| formula | space group | method | remark | highest phonon wavenumber at q = 0 (without LO–TO splitting) [cm-1] |
|---|---|---|---|---|
| Mg2Zn2TeS3 | Cm | PBEsol | without LO-TO splitting | 368 |